| Formula | Space group | Case | Functional | Remark | Result |
|---|---|---|---|---|---|
| NbMoCN | No. 187 | - | PBEsol | - | lowest zone-center optical phonon frequency (negative if imaginary) 132.5 cm-1; ρ_ab (phonon-limited, 300 K) 39.45 micro-ohm cm; c-axis ρ_e-ph at 300 K 81.45 micro-ohm cm; λ_e-ph 0.496; 300 K electron mean free path 4.612 nm |
| Na₃TeF | No. 221 | - | r2SCAN+D4 | - | lowest zone-center optical phonon frequency (negative if imaginary) 114.8 cm-1; orientationally averaged electronic relative permittivity ε_r,∞ 3.698; polarization-averaged long-wavelength refractive index 1.923; refractive index difference n_e − n_o 0.000 |
| ZrTaSn | No. 129 | - | PBEsol | - | lowest zone-center optical phonon frequency (negative if imaginary) 79.83 cm-1 |
| beta-TaNO | - | biaxially strained by +2% in the (001) plane, cell otherwise fixed | PBEsol | - | lowest zone-center optical phonon frequency (negative if imaginary) 118.6 cm-1; orientationally averaged electronic relative permittivity ε_r,∞ 8.838; polarization-averaged long-wavelength refractive index 2.973 |
| ZrWCoSi2 | I-4m2 | -1.5% biaxial strain in the (110) plane | SevenNet-l3i5 (machine-learned potential) | - | lowest zone-center optical phonon frequency (negative if imaginary) 92.74 cm-1 |
| Sr₆SnO₈ | No. 225 | - | rigid-ion Morse (force field) | - | lowest zone-center optical phonon frequency (negative if imaginary) 77.52 cm-1 |
| B2 TiRu | - | -1.5% [111] uniaxial strain | PBEsol | - | lowest zone-center optical phonon frequency (negative if imaginary) 228.4 cm-1 |
| Sr₂Zn₃ | No. 164 | - | PET-OMat-S (machine-learned potential) | - | lowest zone-center optical phonon frequency (negative if imaginary) 47.97 cm-1 |
| HgTl2PbCl4 | C2/m | -2% biaxial strain in the (100) plane | r2SCAN | - | lowest zone-center optical phonon frequency (negative if imaginary) 21.51 cm-1; orientationally averaged electronic relative permittivity ε_r,∞ 4.679; polarization-averaged long-wavelength refractive index 2.163 |
| ordered InSbS₁.₅Se₁.₅ | No. 160 | - | HSE06+D3(BJ) | - | lowest zone-center optical phonon frequency (negative if imaginary) 22.84 cm-1 |
| Be4Te3O | P-43m | - | LDA | - | lowest zone-center optical phonon frequency (negative if imaginary) 98.25 cm-1 |
| InAsS | No. 11 | +2.4% [100] uniaxial strain | PBEsol | doubtful: differences from other cells or methods may come from unequal k-meshes, smearings or other settings | lowest zone-center optical phonon frequency (negative if imaginary) 27.75 cm-1 |
| ScHfAu₄ | No. 123 | - | PET-MAD-S 1.6 (machine-learned potential) | - | lowest zone-center optical phonon frequency (negative if imaginary) 54.96 cm-1 |
| Hg4CdS3Se2 | I4mm | - | r2SCAN | - | lowest zone-center optical phonon frequency (negative if imaginary) 28.43 cm-1 |
| CdSnS2 | C2/m | +2.4% biaxial strain in the (001) plane, other dimensions held | PBEsol | - | lowest zone-center optical phonon frequency (negative if imaginary) 29.73 cm-1 |
| IBrCl2 | P-1 | at 2 GPa | rVV10 | - | lowest zone-center optical phonon frequency (negative if imaginary) 48.84 cm-1 |
| SrMgTiPt2 | I-4m2 | - | PBEsol | - | lowest zone-center optical phonon frequency (negative if imaginary) 96.39 cm-1; ρ_ab (phonon-limited, 300 K) 49.52 micro-ohm cm; c-axis ρ_e-ph at 300 K 69.30 micro-ohm cm; λ_e-ph 0.346; 300 K electron mean free path 3.916 nm |
| TaPd₅ | No. 65 | (010)-plane biaxial strain: +2.4% | HSE06 | - | lowest zone-center optical phonon frequency (negative if imaginary) 75.74 cm-1 |
| SrNbNiAs2 | I-4m2 | - | PBEsol | - | lowest zone-center optical phonon frequency (negative if imaginary) 80.12 cm-1 |
| NaZnP | No. 194 | - | PBEsol | - | lowest zone-center optical phonon frequency (negative if imaginary) 63.15 cm-1 |
| TiCu3 | Pmmn | -3% uniaxial strain along [010] | PET-OMAD-S (machine-learned potential) | - | lowest zone-center optical phonon frequency (negative if imaginary) 114.0 cm-1 |
| Cu2In4BiSbTe4 | C222 | - | r2SCAN | - | lowest zone-center optical phonon frequency (negative if imaginary) 30.96 cm-1 |
| Pb₄ZnS₃Se₂ | No. 160 | - | PBEsol | - | lowest zone-center optical phonon frequency (negative if imaginary) 14.67 cm-1 |
| MgLi₂SnTe₄ | No. 82 | under 3 GPa pressure | HSE06 | - | lowest zone-center optical phonon frequency (negative if imaginary) 36.45 cm-1 |